* hydroxylated rutile-phase SnO2(110) with 4.7 on-top OH and 4.7 bridging OH per square nanometre, C atom (in CH3Ga; bonded to 3 H and Ga) of the adsorbed product of the step O-H* + O-GaMe2* → (O)2GaMe* + CH4 (earlier: GaMe3 binds at O-H and loses Me as CH4), coverage 0.78 × 10¹⁴ cm⁻²: r²SCAN ΔSCF on r²SCAN+rVV10 geometries (remark: not checked against measurements; the product may have lower forms) C 1s core-level shift relative to C bonded to 3 H and Ga in gas-phase GaMe3 -0.51 eV, ΔE_IS(C 1s) vs. C bonded to 3 H and Ga in gaseous GaMe3 0.61 eV, C 1s core-level shift, final-state (screening) term, referenced to C bound to 3 H and Ga in gaseous Ga(CH3)3 -1.12 eV
* hexagonal La2O3(0001) hydroxylated to 10.0 OH groups/nm², C atom (in C7H11HfN; bonded to H, 2 C and Hf; one of 5 alike) of the adsorbed product of the step O-H* + O-Hf(C5H5)(NMe2)2* → (O)2Hf(C5H5)(NMe2)* + HNMe2 (earlier: HfCp(NMe2)3 binds at O-H and loses NMe2 as HNMe2), coverage 0.83 × 10¹⁴ cm⁻²: HSE06 ΔSCF on r²SCAN+rVV10 geometries (remark: not checked against measurements; one of several forms of this termination; the surface is metastable, as it has a lower form; the product may have lower forms; a little less sure, as it converged slowly) BE(C 1s) − BE(C 1s of C bonded to H, 2 C and Hf in gaseous HfCp(NMe2)3) -1.14 eV
* bare β-Si3N4(0001), C atom (bonded to 3 H and C; 1.8 Å above the adsorbate-free surface's top heavy atom) of intact adsorbed Ti(OiPr)4, coverage 0.67 per nm²: r²SCAN ΔSCF on r²SCAN+rVV10 geometries (remark: not checked against measurements; the surface is metastable, as it has a lower form) core-level C 1s binding-energy shift (relative to C bonded to 3 H and C in gaseous Ti(OiPr)4) 0.60 eV, initial-state part of the C 1s shift (relative to C bonded to 3 H and C in gaseous Ti(OiPr)4) 2.25 eV, final-state (screening) part of the C 1s shift (relative to C bonded to 3 H and C in gaseous Ti(OiPr)4) -1.65 eV
* Al2O3(1-102) (α phase, hydroxylated, terminal OH: 4.1 nm⁻², bridging OH: 4.1 nm⁻²), C atom (bonded to 3 H and C) of intact adsorbed EtOH, coverage 0.82 × 10¹⁴ cm⁻²: r²SCAN ΔSCF on r²SCAN+rVV10 geometries (remark: not checked against measurements) ΔBE(C 1s) relative to the C bonded to 3 H and C in gaseous C2H5OH -0.40 eV, initial-state part of the C 1s shift (relative to C bonded to 3 H and C in gaseous EtOH) 0.62 eV, final-state (screening) part of the C 1s shift (relative to C bonded to 3 H and C in gaseous EtOH) -1.02 eV
* SiO2/4H-SiC (polar faces), C atom (bonded to 1 H at 1.08 Å and 3 Si at 1.86 to 1.87 Å; bonded to the added H; 3.9 Å into the 4H-SiC from the interface at the Si face (0001) of 4H-SiC) at a Si vacancy with added 3 H (charge 0; spin moment 1 μB; 3.1 Å into the 4H-SiC from the interface at the Si face (0001) of 4H-SiC) in a stack: r²SCAN ΔSCF on HSE06 geometries (remark: atoms' shifts narrowly missed their lab check; one small model of the interface; the mean of any spin-split line) C 1s core-level shift relative to the same atom in the defect-free structure 0.05 eV
* clean (100) surface of TiN, C atom (bonded to 3 H, and to Ti of the surface) of intact adsorbed CH3, coverage 0.86 × 10¹⁴ cm⁻²: PBEsol ΔSCF on r²SCAN+rVV10 geometries (remark: not checked against measurements; the hole is probably overscreened in this small cell) work-function-corrected C 1s binding energy shift vs. C with 4 bonded H neighbours in CH4 vapour (Φ of the adsorbate-free surface added) -4.80 eV
* amorphous HfO2 surface at a coverage of 6.7 F atoms per nm², C atom (bonded to 3 H and Si; one of 2 alike) of intact adsorbed SiMe2(NMe2)2, coverage 0.84 × 10¹⁴ cm⁻²: PBEsol ΔSCF on r²SCAN+rVV10 geometries (remark: not checked against measurements; one small patch, and a learned potential made the glass; the surface is metastable, as it has a lower form) C 1s photoemission peak shift on the binding-energy scale, taking C coordinated to 3 H and one Si in vapor-phase SiMe2(NMe2)2 as zero 0.86 eV
* hydroxylated anatase TiO2(001), with 4.7 terminal OH per nm², C atom (in C8H19O3Ti; bonded to 3 H and C; one of 6 alike) of the adsorbed product of the step O-Ti(OtBu)3* + H2O → O-Ti(OH)(OtBu)2* + tBuOH (earlier: Ti(OtBu)4 binds at O-H and loses OtBu as tBuOH), coverage 0.78 per nm²: HSE06 ΔSCF on r²SCAN+rVV10 geometries (remark: not checked against measurements; the real surface's full reconstruction is left out; the product may have lower forms) core-level C 1s binding-energy shift (relative to C bonded to 3 H and C in gaseous Ti(OtBu)4) 0.08 eV
* ZrO2(001) (monoclinic, hydroxylated, bridging OH at 7.5 nm⁻²), C atom (in C8H24N4Ta; bonded to 3 H and N; one of 8 alike) of the adsorbed product of the step O-H* + Ta(NMe2)5 → O-Ta(NMe2)4* + HNMe2, coverage 0.93 × 10¹⁴ cm⁻²: r²SCAN ΔSCF on r²SCAN+rVV10 geometries (remark: not checked against measurements; the product may have lower forms) C 1s CLS relative to the C bound to 3 H and N in gas-phase PDMAT -0.37 eV, initial-state part of the C 1s shift (relative to C bonded to 3 H and N in gaseous Ta(NMe2)5) 0.63 eV, final-state (screening) part of the C 1s shift (relative to C bonded to 3 H and N in gaseous Ta(NMe2)5) -1.00 eV
* Si(100)-(2×1) with two Cl atoms per dimer, one at each end, C atom (in CH2; bonded to 2 H, and to 2 Si of the surface) of reacted CH2 (inserted into a surface Si-Si bond), coverage 0.85 × 10¹⁴ cm⁻²: HSE06 ΔSCF on r²SCAN+rVV10 geometries (remark: not checked against measurements; other products may be lower) C 1s CLS relative to C coordinated to 4 H in an isolated CH4 molecule -1.68 eV
* silanol-terminated SiO2 (α-cristobalite, (101) face) with 4.9 single ≡Si–OH sites per nm², C atom (bonded to 3 H and O; one of 5 alike) of intact adsorbed Ta(OMe)5, coverage 0.61 × 10¹⁴ cm⁻²: r²SCAN ΔSCF on r²SCAN+rVV10 geometries (remark: not checked against measurements) core-level C 1s binding-energy shift (relative to C bonded to 3 H and O in gaseous Ta(OMe)5) -0.25 eV, initial-state part of the C 1s shift (relative to C bonded to 3 H and O in gaseous Ta(OMe)5) 0.39 eV, final-state (screening) part of the C 1s shift (relative to C bonded to 3 H and O in gaseous Ta(OMe)5) -0.64 eV
* clean (010)-oriented NiSi surface (Pnma convention, b shorter than a and c), C atom (bonded to H, 2 C and Ru; one of 4 alike) of intact adsorbed Ru(EtCp)2, coverage 0.44 × 10¹⁴ cm⁻²: r²SCAN ΔSCF on r²SCAN+rVV10 geometries (remark: not checked against measurements; the thin slab distorts; the surface is metastable, as it has a lower form; partly dissociated, with a bond stretched by over 18%) core-level C 1s binding-energy shift (relative to C bonded to H, 2 C and Ru in gaseous Ru(EtCp)2, a mean over 4 such atoms, after adding the adsorbate-free surface's work function) -0.40 eV, initial-state part of the C 1s shift (relative to C bonded to H, 2 C and Ru in gaseous Ru(EtCp)2, a mean over 4 such atoms, after adding the adsorbate-free surface's work function) 1.66 eV, final-state (screening) part of the C 1s shift (relative to C bonded to H, 2 C and Ru in gaseous Ru(EtCp)2, a mean over 4 such atoms, after adding the adsorbate-free surface's work function) -2.06 eV
* NH2-, OH- and NH-terminated amorphous Si2N2O (1.7, 3.4 and 3.4 per nm², respectively), C atom (bonded to O and 2 C) of intact adsorbed hexafluoroacetylacetone (enol), coverage 0.85 × 10¹⁴ cm⁻²: PBEsol ΔSCF on r²SCAN+rVV10 geometries (remark: not checked against measurements; one small patch, and a learned potential made the glass; the surface is metastable, as it has a lower form; at best metastable, as a reacted form is lower) C 1s core-level shift vs. gas-phase hexafluoroacetylacetone (reference C bonded to O and 2 C, 1.23, 1.43 and 1.54 Å from its non-H neighbours) -2.42 eV
* amorphous InGaZnO4 with 6.9 OH per nm², C atom (in C6H17HfN2O; bonded to 3 H and N; C-N 1.47 Å) of the adsorbed product of the step O-Hf(NEtMe)3* + H2O → O-Hf(NEtMe)2(OH)* + HNEtMe (earlier: Hf(NEtMe)4 binds at O-H and loses NEtMe as HNEtMe), coverage 0.86 per nm²: r²SCAN ΔSCF on r²SCAN+rVV10 geometries (remark: not checked against measurements; one small patch, and a learned potential made the glass; the surface is metastable, as it has a lower form; the product may have lower forms) carbon 1s core-electron binding-energy shift relative to C bonded to 3 H and N in gaseous Hf(NEtMe)4, averaged over 4 such atoms -0.79 eV, initial-state contribution to the C 1s core-level binding-energy shift relative to C bonded to 3 H and N in gaseous Hf(NEtMe)4, averaged over 4 such atoms 0.06 eV, C 1s CLS final-state contribution (ref. C bonded to 3 H and N, gaseous Hf(NEtMe)4, mean over 4 such atoms) -0.85 eV
* uncovered (111) face of aluminum, C atom (in C4F4; bonded to 2 F and C, and to Al of the surface) of reacted hexafluorobutadiene (split into 2 × F (on Al) and C4F4 (on Al)), coverage 0.91 × 10¹⁴ cm⁻²: PBEsol ΔSCF on r²SCAN+rVV10 geometries (remark: not checked against measurements; other products may be lower) C 1s binding energy shift with respect to C bound to 2 F and another C in gaseous C4F6 (adsorbate-free surface's work function added) -4.61 eV
* gaseous diethyl ether (Et2O), C atom (bonded to 2 H, O and C; one of 2 alike), free molecule: CCSD(T) with a fixed core hole on r²SCAN+rVV10 geometries C 1s CLS relative to C coordinated to 4 H in an isolated CH4 molecule 1.17 eV